Simulation summary

## gaseous AlHBr, name: bromohydridoaluminium
ωB97M-V without VV10//ωB97X-D3(BJ) results
μ_tot: 1.65 D

## net deposition reaction NbI5 (g) + 13⁄2 SiH3Cl (g) -> NbSi2 (s) + 5⁄4 SiI4 (g) + 13⁄4 SiH2Cl2 (g) + 13⁄2 H2 (g)
r²SCAN+rVV10//rev-vdW-DF2 results
remark: this method missed its lab check, putting depositions too far uphill
electronic energy of reaction: -2.24 eV
Gibbs reaction energy at 200 °C, all gases at 1 bar each: -3.94 eV
Gibbs reaction energy at 300 °C, all gases at 1 bar each: -4.25 eV
Gibbs reaction energy at 400 °C, all gases at 1 bar each: -4.57 eV

## interstitial O atom in a TiN(111)/amorphous HfO2/TiN(111) structure with 5.2 O/nm² added, interface #2, 1.3 Å from the electrode's outermost atomic layer, 8.6×10¹³/cm²
LAK results
remark: one site in one model; the defect moves or rebonds away from this site; unstable Bader basins
electrons donated by the defect to the electrode (Bader): 0.04
atoms-in-molecules (AIM) net charge on the oxygen atom: -1.43 e

## non-crystalline In-Zn oxide of metal composition In:Zn = 1:5, Zn atom (bonded to 4 O; 3.79 Å from the defect) at an O vacancy holding one H (charge +1; as H on metal; the missing O was bonded to 1 In and 4 Zn; nearest metals Zn at 1.8 Å, Zn at 2.2 Å, In at 2.2 Å, Zn at 2.6 Å and Zn at 2.7 Å)
r²SCAN results
remark: not checked against measurements; a learned potential made the glass; without the cell's charged background, about 0.2 eV higher per unit of positive charge; with the core hole its sign may differ
initial-state Zn 1s core-level binding energy shift relative to the Zn average in the defect-free film: 0.21 eV
ΔE_B(Zn 1s, initial state) with respect to the same site in the defect-free cell: -0.16 eV

## reaction AsF3(g) + e⁻ → AsF2⁺(g) + F⁻(g) + e⁻
ωB97M-V//ωB97X-D3(BJ) results
remark: not checked against measurements
thermochemical threshold E_th(0 K): 10.64 eV

## the reaction TaH(Cp)* → TaH* + (Cp)* on Si-terminated TaSi2(10-12)
RPBE//rev-vdW-DF2 results
activation barrier relative to the adsorbed reactant: 3.04 eV

## gas-phase dipolar dissociation e⁻ + Fe(C4H6)(CO) → Fe(C4H6)⁻ + CO⁺ + e⁻, ligand: butadiene
r²SCAN-D4//ωB97X-D3(BJ) results
remark: not checked against measurements; a ground state's spin is unsure
thermochemical threshold E_th(0 K): 15.49 eV

## gallium arsenide, Ir_i defect, spin-polarized, total moment 2 μB at charge state +1 and 1 μB at charge state 0, not the lowest-energy structure but a metastable one at charge state +1
HISS + one-dimensional multiphonon theory with HSE06 coupling results
remark: the spin is unsure; from an extrapolated curve; such values missed their lab check badly, and real capture can be far faster
σ_p (direct multiphonon, 300 K, q = 0): 4.9e-15 cm²

## (101) surface of α-cristobalite SiO2 with a single-silanol density of 4.9 nm⁻², Si atom (in Cl3H2HfO3Si; bonded to 3 O, and to O of the surface) of the adsorbed product of the step Si-O-H* + HfCl4 → Si-O-HfCl3* + HCl (earlier: SiCl4 binds at O-H and loses Cl as HCl, then H2O replaces the grafted group's Cl with OH, releasing HCl (three times)), areal coverage of 0.61 per square nanometer
PBEsol ΔSCF on r²SCAN+rVV10 geometries results
remark: its lab check passed, but had no case like this; the product may have lower forms
Si 2p3/2 XPS binding energy referred to the vacuum level of the surface before adsorption and calibrated to a single measured peak: 108.04 eV
ΔBE(Si 2p3/2) vs. the substrate peak: -0.36 eV

## Co23B6 (Fm-3m)
r²SCAN+rVV10//rev-vdW-DF2 results
remark: not checked against measurements; a lower electronic state may exist
Gibbs formation energy at 200 °C, harmonic phonons: -0.120 eV atom⁻¹
Gibbs formation energy at 300 °C, harmonic phonons: -0.121 eV atom⁻¹
Gibbs formation energy at 400 °C, harmonic phonons: -0.122 eV atom⁻¹

## bare (0001) face of cobalt, reaction C4H9S* → C4H8 + SH* at a full inhibitor layer of butanethiol (bound by BuSH → C4H9S* + ½ H2; 6.1 per nm²), slab cell with a surface area of 1.47 nm²
transition-state theory on rev-vdW-DF2//r²SCAN+rVV10 results
remark: r2SCAN+rVV10 missed its lab check on layers' densities and losses; a higher saddle may lie on the way; with estimated vibrations
log10(r_net / s⁻¹) per site at 150 °C, competing reactions neglected: -10.9
log10(r_net / s⁻¹) per site at 250 °C, competing reactions neglected: -6.3
log10(r_net / s⁻¹) per site at 350 °C, competing reactions neglected: -3.1
log10(r_net / s⁻¹) per site at 450 °C, competing reactions neglected: -0.9

## wurtzite GaN (P63mc), Si on Ga's site next to a vacancy of Ga, in the lowest form on its migration path
HSE06 results
remark: a rival form or path lies close; not checked against measurements
lowest principal value of the defect elastic dipole, q = -2, Fermi energy at the valence-band maximum (expansion positive): -4.6 eV
P_2 (principal elastic dipole components ordered P_1 ≤ P_2 ≤ P_3, positive = expansive), q = -2, E_F = E_VBM: -4.2 eV
largest eigenvalue of the defect force-dipole tensor at charge -2, with the Fermi level at the valence band edge (positive when the defect expands the lattice): 0.8 eV

## a-SiCN:H (39 at.% H, Si36N22C28H54), reaction Si-CH3 + H2S → Si-SH + CH4 of one molecule with one Si-CH3 bond, single site chosen for a low-energy transition state: bond length 1.87 Å, Si under attack with 1 N and 3 C neighbors, departing C with 3 H and 1 Si neighbors and angles to the bond of 111°, 111° and 112°
PBE0-D3(BJ) on r²SCAN+rVV10 geometries results
remark: the same calculation in r2SCAN+rVV10 missed its lab check on reaction energies; the glass is a bond-switching model
final-state energy relative to the free reactant molecule and pristine glass (by-product in the gas phase, negative if exoergic): -0.89 eV

## the reaction RhH(CO)* → Rh(CO)* + H* on Rh(111)
harmonic transition-state theory on rev-vdW-DF2 results
remark: this method missed its lab check on barriers
log10 of the forward rate coefficient in s⁻¹ at 200 °C: 11.4
log10 of the forward rate coefficient in s⁻¹ at 300 °C: 11.8
log10 of the forward rate coefficient in s⁻¹ at 400 °C: 12.1
300 °C reverse rate constant per site at unit coverages, log10(k/s⁻¹): 11.5

## nonpolar orthorhombic Pbcn polymorph of HfO2, coherent with the (001) plane of the polar phase at -1% biaxial strain, in its own most stable orientation
r²SCAN+rVV10 results
remark: not checked against measurements
calculated E_g: 5.43 eV

## hydroxylated β-Ga2O3(010), with 5.8 terminal OH and 5.8 bridging OH per nm², after adsorbing 5.8 HCl per nm², 1.37 nm² cell
r²SCAN+rVV10 results
remark: a rebuilt layer, which a real surface needn't reach; from a provisional projection
average Cl–Ga ICOHP of added Cl bonded to 1 Ga: -5.38 eV
ICOBI-derived mean bond order of Cl–Ga bonds formed by added Cl having 1 Ga in the first coordination shell: 0.66

## CHNH2* dissociation into NH2* and CH* on Ru(10-11)
RPBE//rev-vdW-DF2 results
remark: not checked against measurements
reaction energy with each species adsorbed separately: -1.20 eV

## gaseous BEt3, name: triethylborane
ωB97M-V without VV10//ωB97X-D3(BJ) results
μ_tot: 0.01 D

## a-InGaZnO (In:Ga:Zn = 1:2:1), O atom (bonded to 1 In, 1 Ga and 1 Zn; to 2 In, 1 Ga and 1 Zn without the defect; 2.78 Å from the defect) at an O vacancy (charge +2; the missing O was bonded to 1 In, 1 Ga and 1 Zn; nearest metals Zn at 2.1 Å, Ga at 2.7 Å, In at 2.9 Å, Zn at 3.4 Å and Ga at 3.5 Å)
r²SCAN results
remark: not checked against measurements; a learned potential made the glass; includes a lasting rearrangement of the glass; without the cell's charged background, about 0.2 eV higher per unit of positive charge; with the core hole its sign may differ
initial-state O 1s core-level binding energy shift relative to the O average in the defect-free film: -0.03 eV
ΔE_B(O 1s, initial state) with respect to the same site in the defect-free cell: -0.34 eV

## Ti(OiPr)4 adsorbed on a free sheet of graphene, undissociated, 0.68 molecules/nm²
RPBE-D3//r²SCAN+rVV10 results
remark: not checked against measurements
binding energy to the surface (negative if bound): -0.89 eV

## bare (111) face of copper, RuO4 adsorbed on a full inhibitor layer of butylphosphonic acid (bound by BuPO3H2 → PC4H10O3* + ½ H2; 5.4 per nm²), less one molecule per cell,, at a gas pressure of 10 Pa, in a 1.48 nm² simulation cell
transition-state theory on rev-vdW-DF2//r²SCAN+rVV10 results
remark: not checked against measurements; it binds more strongly between the inhibitors; the adsorbed precursor is ionized, so this holds only at about one per cell; the reference layer relaxed to a lower form; with estimated vibrations
log₁₀ of the equilibrium fractional surface coverage of the undissociated molecule at 250 °C, reactions excluded: -6.1

## substitutional nitrogen on the selenium sublattice of an unsupported 2H-WSe2 monolayer at 4% tensile biaxial strain
rev-vdW-DF2 results
remark: not checked against measurements
formation enthalpy of the neutral defect with respect to N2(g) and Se(s): 1.37 eV

## gaseous HfCp2Me2, name: bis(cyclopentadienyl)dimethylhafnium
ωB97X-D3(BJ) results
shortest center-to-ligand Hf-C distance: 2.255 angstrom
largest Hf–C separation between centre and ligand: 2.530 angstrom
angle C-Hf-C: 97 deg
C–Hf–Cp(centroid) angle: 106 deg
∠Cp–Hf–Cp: 132 deg

## N on O's site in amorphous Ga-Zn oxide (Ga:Zn = 1:1), at an O site originally bonded to Ga at 1.84 Å, Ga at 1.89 Å, Zn at 1.91 Å
HSE06 (relaxed in HSE06) results
remark: a learned potential made the glass; not checked against measurements, and a related check on crystals missed; one site in one model
E_CBM - E(0/+): 1.54 eV
E_CBM - E(-/0): 1.15 eV
E(-/+) - E_VBM: 1.85 eV
E(0/+) - E_VBM: 1.65 eV
E(-/0) - E_VBM: 2.04 eV